Simulation summary

Task: estimate the LDA (VWN) result for hexagonal LaAu2 (10-11) (P6/mmm) (film 10.8 angstroms in thickness) (remark: doubtful: it includes the strain energy of another functional's geometry).
Answer: surface energy γ 0.92 J/m2

Task: estimate the MACE-MPA-0 (machine-learned potential) result for orthorhombic In5Sb4Bi (100) (Imm2) (film 7.0 angstroms in thickness).
Answer: surface energy γ 0.37 J/m2

Q: What does PET-OMat-S (machine-learned potential) give for orthorhombic Fe2CoNi (100) (Imm2) (film 3.7 angstroms in thickness)?
A: The surface energy γ is 2.32 J/m2.

Task: estimate the DFT-PBE result for the (11-20) surface of AgGaO2 (P3m1) (7.7 Å film) (remark: doubtful: it includes the strain energy of another functional's geometry).
Answer: surface energy γ -0.23 J/m2

Task: estimate the DFT (LDA) result for the (001) surface of rock-salt ScBi (Fm-3m) (14.9 Å film) (remark: doubtful: it includes the strain energy of another functional's geometry).
Answer: surface energy γ 0.67 J/m2

Task: estimate the DFT (LDA) result for orthorhombic CrB (001) (film 7.2 angstroms in thickness) (remark: doubtful: it includes the strain energy of another functional's geometry).
Answer: surface energy γ 4.59 J/m2

Q: What does DFT-PBE give for the (100) surface of WTiO4 (Imm2) (6.0 Å film)?
A: The surface energy γ is 0.37 J/m2.

Task: estimate the optB88-vdW result for cubic Ru (311) (Fm-3m) (film 11.5 angstroms in thickness) (remark: doubtful: it includes the strain energy of another functional's geometry).
Answer: surface energy γ 3.12 J/m2

Task: estimate the DFT-PBE result for the (100) surface of NbTiO4 (I-4m2) (3.9 Å film) (remark: doubtful: it includes the strain energy of another functional's geometry).
Answer: surface energy γ 0.56 J/m2

Task: estimate the DFT (LDA) result for orthorhombic FeCoNi (010) (Imm2) (film 7.0 angstroms in thickness).
Answer: surface energy γ 3.07 J/m2

Task: estimate the DFT-PBEsol result for the (11-20) surface of AlBNP (P3m1) (11.1 Å film) (remark: doubtful: it includes the strain energy of another functional's geometry).
Answer: surface energy γ 1.40 J/m2

Task: estimate the PET-OMat-S (machine-learned potential) result for tetragonal LaPd2Sb2 (100) (P4/nmm) (film 4.6 angstroms in thickness).
Answer: surface energy γ 0.59 J/m2

Task: estimate the PBE+D3 result for orthorhombic Hg2ZnSTe2 (010) (Imm2) (film 8.8 angstroms in thickness) (remark: doubtful: it includes the strain energy of another functional's geometry).
Answer: surface energy γ 0.32 J/m2

Q: What does optB88-vdW give for monoclinic In3GaAs2Sb2 (010) (Cm) (film 6.6 angstroms in thickness) (remark: doubtful: it includes the strain energy of another functional's geometry)?
A: The surface energy γ is 0.56 J/m2.

Q: What does WC give for orthorhombic Pb3S2Se (100) (Imm2) (film 6.5 angstroms in thickness) (remark: doubtful: it includes the strain energy of another functional's geometry)?
A: The surface energy γ is 0.65 J/m2.

Q: What does SevenNet-l3i5 (machine-learned potential) give for tetragonal Pb2SSe (100) (P4/nmm) (film 8.6 angstroms in thickness)?
A: The surface energy γ is 0.20 J/m2.

Task: estimate the PBEsol+D3(BJ) result for the (010) surface of In2AlPAs2 (Cm) (4.2 Å film) (remark: doubtful: it includes the strain energy of another functional's geometry).
Answer: surface energy γ 0.79 J/m2

Task: estimate the PBE+D3(BJ) result for rhombohedral InAlTe3 (0001) (R-3) (film 6.5 angstroms in thickness) (remark: doubtful: it includes the strain energy of another functional's geometry).
Answer: surface energy γ 0.28 J/m2

Task: estimate the DFT-PBEsol result for the (001) surface of PdSb2 (Pa-3) (9.8 Å film) (remark: doubtful: it includes the strain energy of another functional's geometry).
Answer: surface energy γ 0.70 J/m2

Q: What does MACE-MPA-0 (machine-learned potential) give for the (001) surface of BiS2 (C2/m) (4.4 Å film)?
A: The surface energy γ is 0.10 J/m2.

Q: What does DFT-PBEsol give for the (100) surface of RuAsN (Pmn21) (5.7 Å film)?
A: The surface energy γ is 1.54 J/m2.

Q: What does PET-OMat-S (machine-learned potential) give for hexagonal Sc2V (11-20) (P-6m2) (film 11.7 angstroms in thickness)?
A: The surface energy γ is 1.20 J/m2.

Task: estimate the DFT-PBE result for trigonal AgCuZn3 (11-20) (P3m1) (film 4.2 angstroms in thickness).
Answer: surface energy γ 0.74 J/m2

Task: estimate the r2SCAN+SOC result for hexagonal Li2AuP (0001) (P63/mmc) (film 3.9 angstroms in thickness).
Answer: surface energy γ 0.44 J/m2